DFT results

r²SCAN predicts that an O atom (bonded to 2 In and 2 Zn; 2.37 Å from the defect) at an O vacancy holding one H (charge -1; as H on metal; the missing O was bonded to 1 In and 3 Zn; nearest metals Zn at 1.7 Å, In at 2.0 Å, Zn at 2.3 Å, Zn at 3.1 Å and Zn at 3.2 Å) in a-InGaZnO$_{4}$ at a low density of 4.75 g/cm³ (remark: not checked against measurements; a learned potential made the glass; it may ionize in a larger cell; metals trap two of the electrons, and in HSE06 such forms are almost never as stable as charge +1; without the cell's charged background, about 0.2 eV higher per unit of positive charge; with the core hole its sign may differ) has an initial-state ΔBE(O 1s) vs. the O mean in the defect-free film of 0.14 eV and an O 1s binding energy shift in the initial-state approximation, relative to the same atom without the defect of 0.35 eV.